First-principles data

Formula	Symmetry	Functional	K0 [GPa]
SrCaO(O2)	P4/nmm	DFT (r2SCAN)	92
Ba2CdF2S2	P4_2/nmc	DFT (r2SCAN)	54